Simulation summary

Boltzmann equation in the hybrid HSE06 run on MnO5V2 (Cmcm) (remark: without scattering by spins) finished: highest-to-lowest directional ratio of lattice thermal conductivity κ_l at room temperature obtained by solving the BTE with HSE06 = 1.12, lattice thermal conductivity along the least conductive direction at room temperature (BTE, HSE06) = 8.38 W m⁻¹ K⁻¹, directionally averaged HSE06 κ_L at room temperature = 9.02 W m⁻¹ K⁻¹
Boltzmann equation in the hybrid HSE06 run on HfO4V (C2/m) (remark: without scattering by spins) finished: highest-to-lowest directional ratio of lattice thermal conductivity κ_l at room temperature obtained by solving the BTE with HSE06 = 1.90, lattice thermal conductivity along the least conductive direction at room temperature (BTE, HSE06) = 5.48 W m⁻¹ K⁻¹, directionally averaged HSE06 κ_L at room temperature = 7.84 W m⁻¹ K⁻¹
Boltzmann equation in the hybrid HSE06 run on GeO6V2 (P-1) (remark: without scattering by spins) finished: highest-to-lowest directional ratio of lattice thermal conductivity κ_l at room temperature obtained by solving the BTE with HSE06 = 2.43, lattice thermal conductivity along the least conductive direction at room temperature (BTE, HSE06) = 7.90 W m⁻¹ K⁻¹, directionally averaged HSE06 κ_L at room temperature = 12.75 W m⁻¹ K⁻¹
Boltzmann equation in the hybrid HSE06 run on CuGdS2 (P21/c) (remark: without scattering by spins) finished: highest-to-lowest directional ratio of lattice thermal conductivity κ_l at room temperature obtained by solving the BTE with HSE06 = 1.27, lattice thermal conductivity along the least conductive direction at room temperature (BTE, HSE06) = 1.61 W m⁻¹ K⁻¹, directionally averaged HSE06 κ_L at room temperature = 1.84 W m⁻¹ K⁻¹
Boltzmann equation in the hybrid HSE06 run on NiO10Te2V2 (P-1) (remark: without scattering by spins) finished: highest-to-lowest directional ratio of lattice thermal conductivity κ_l at room temperature obtained by solving the BTE with HSE06 = 1.73, lattice thermal conductivity along the least conductive direction at room temperature (BTE, HSE06) = 1.80 W m⁻¹ K⁻¹, directionally averaged HSE06 κ_L at room temperature = 2.61 W m⁻¹ K⁻¹
Boltzmann equation in the hybrid HSE06 run on Si2ON2 (Cmc21) finished: highest-to-lowest directional ratio of lattice thermal conductivity κ_l at room temperature obtained by solving the BTE with HSE06 = 1.29, lattice thermal conductivity along the least conductive direction at room temperature (BTE, HSE06) = 76.67 W m⁻¹ K⁻¹, average frequency-normalised phonon broadening at room temperature at the HSE06 level = 0.4 %, average κ_L at room temperature (HSE06, BTE) = 91.41 W m⁻¹ K⁻¹
Boltzmann equation in the hybrid HSE06 run on La3MoO6 (R-3) (remark: without scattering by spins) finished: highest-to-lowest directional ratio of lattice thermal conductivity κ_l at room temperature obtained by solving the BTE with HSE06 = 1.48, lattice thermal conductivity along the least conductive direction at room temperature (BTE, HSE06) = 4.94 W m⁻¹ K⁻¹, average κ_L at room temperature (HSE06, BTE) = 6.52 W m⁻¹ K⁻¹
Boltzmann equation in the hybrid HSE06 run on CaTiF5 (C2/c) (remark: without scattering by spins) finished: highest-to-lowest directional ratio of lattice thermal conductivity κ_l at room temperature obtained by solving the BTE with HSE06 = 1.79, lattice thermal conductivity along the least conductive direction at room temperature (BTE, HSE06) = 2.36 W m⁻¹ K⁻¹, directionally averaged HSE06 κ_L at room temperature = 3.16 W m⁻¹ K⁻¹
Boltzmann equation in the hybrid HSE06 run on Fe4K2O7 (P-31m) (remark: without scattering by spins) finished: highest-to-lowest directional ratio of lattice thermal conductivity κ_l at room temperature obtained by solving the BTE with HSE06 = 1.29, lattice thermal conductivity along the least conductive direction at room temperature (BTE, HSE06) = 2.98 W m⁻¹ K⁻¹, directionally averaged HSE06 κ_L at room temperature = 3.57 W m⁻¹ K⁻¹
Boltzmann equation in the hybrid HSE06 run on defect chalcopyrite cobalt thiogallate (remark: without scattering by spins) finished: highest-to-lowest directional ratio of lattice thermal conductivity κ_l at room temperature obtained by solving the BTE with HSE06 = 1.36, lattice thermal conductivity along the least conductive direction at room temperature (BTE, HSE06) = 15.65 W m⁻¹ K⁻¹, average κ_L at room temperature (HSE06, BTE) = 17.51 W m⁻¹ K⁻¹, average lattice thermal conductivity at room temperature for a grain size of 50 nm (HSE06) = 5.1 W m⁻¹ K⁻¹
Boltzmann equation in the hybrid HSE06 run on Er2GaTe (Cmcm) (remark: without scattering by electrons; metallic, and in good metals electrons carry most of the heat; the lattice part leaves out scattering by electrons, so may be too high) finished: highest-to-lowest directional ratio of lattice thermal conductivity κ_l at room temperature obtained by solving the BTE with HSE06 = 2.40, lattice thermal conductivity along the least conductive direction at room temperature (BTE, HSE06) = 2.86 W m⁻¹ K⁻¹, average κ_L at room temperature (HSE06, BTE) = 5.46 W m⁻¹ K⁻¹, average lattice thermal conductivity at room temperature for a grain size of 20 nm (HSE06) = 2.12 W m⁻¹ K⁻¹
Boltzmann equation in the hybrid HSE06 run on C2Co3O10Se2 (C2/m) (remark: without scattering by spins) finished: highest-to-lowest directional ratio of lattice thermal conductivity κ_l at room temperature obtained by solving the BTE with HSE06 = 2.32, lattice thermal conductivity along the least conductive direction at room temperature (BTE, HSE06) = 1.81 W m⁻¹ K⁻¹, directionally averaged HSE06 κ_L at room temperature = 2.99 W m⁻¹ K⁻¹
Boltzmann equation in the hybrid HSE06+D3 run on BiBr2NdO2 (P4mm) (remark: relaxed again to a c axis 9% shorter than its try's) finished: highest-to-lowest directional ratio of lattice thermal conductivity κ_l at room temperature obtained by solving the BTE with HSE06 = 5.28, fraction of the lattice thermal conductivity due to wave-like tunneling at room temperature with the HSE06 hybrid functional = 3.73 %, average frequency-normalised phonon broadening at room temperature at the HSE06 level = 2.2 %, lattice thermal conductivity along the least conductive direction at room temperature (BTE, HSE06) = 0.91 W m⁻¹ K⁻¹, average κ_L at room temperature (HSE06, BTE) = 3.51 W m⁻¹ K⁻¹
Boltzmann equation in the hybrid HSE06 run on HfO6V2 (C2/m) (remark: without scattering by spins) finished: highest-to-lowest directional ratio of lattice thermal conductivity κ_l at room temperature obtained by solving the BTE with HSE06 = 1.72, lattice thermal conductivity along the least conductive direction at room temperature (BTE, HSE06) = 5.90 W m⁻¹ K⁻¹, directionally averaged HSE06 κ_L at room temperature = 8.01 W m⁻¹ K⁻¹
Boltzmann equation in the hybrid HSE06 run on Mg6SeS5 (C2/m) finished: highest-to-lowest directional ratio of lattice thermal conductivity κ_l at room temperature obtained by solving the BTE with HSE06 = 1.16, lattice thermal conductivity along the least conductive direction at room temperature (BTE, HSE06) = 5.47 W m⁻¹ K⁻¹, average fractional linewidth Γ/ω at room temperature from the HSE06 phonon BTE = 1.96 %, average κ_L at room temperature (HSE06, BTE) = 5.82 W m⁻¹ K⁻¹, average lattice thermal conductivity at room temperature for a grain size of 20 nm (HSE06) = 2.69 W m⁻¹ K⁻¹
Boltzmann equation in the hybrid HSE06 run on AgGe3Te4 (Pm) (remark: without scattering by electrons; metallic, and in good metals electrons carry most of the heat; the lattice part leaves out scattering by electrons, so may be too high) finished: highest-to-lowest directional ratio of lattice thermal conductivity κ_l at room temperature obtained by solving the BTE with HSE06 = 2.12, lattice thermal conductivity along the least conductive direction at room temperature (BTE, HSE06) = 0.53 W m⁻¹ K⁻¹, directionally averaged HSE06 κ_L at room temperature = 0.847 W m⁻¹ K⁻¹
Boltzmann equation in the hybrid HSE06 run on MgVO3 (Cmcm) (remark: without scattering by spins) finished: highest-to-lowest directional ratio of lattice thermal conductivity κ_l at room temperature obtained by solving the BTE with HSE06 = 1.28, lattice thermal conductivity along the least conductive direction at room temperature (BTE, HSE06) = 13.22 W m⁻¹ K⁻¹, average κ_L at room temperature (HSE06, BTE) = 15.61 W m⁻¹ K⁻¹, average lattice thermal conductivity at room temperature for a grain size of 50 nm (HSE06) = 7.1 W m⁻¹ K⁻¹
Boltzmann equation in the hybrid HSE06 run on Ni3(AsO4)2 (Cmce) (remark: without scattering by spins) finished: highest-to-lowest directional ratio of lattice thermal conductivity κ_l at room temperature obtained by solving the BTE with HSE06 = 1.33, lattice thermal conductivity along the least conductive direction at room temperature (BTE, HSE06) = 10.96 W m⁻¹ K⁻¹, directionally averaged HSE06 κ_L at room temperature = 12.7 W m⁻¹ K⁻¹
Boltzmann equation in the hybrid HSE06+D3 run on Cl6ScV (P-31c) (remark: without scattering by spins) finished: highest-to-lowest directional ratio of lattice thermal conductivity κ_l at room temperature obtained by solving the BTE with HSE06 = 3.89, lattice thermal conductivity along the least conductive direction at room temperature (BTE, HSE06) = 0.92 W m⁻¹ K⁻¹, directionally averaged HSE06 κ_L at room temperature = 2.7 W m⁻¹ K⁻¹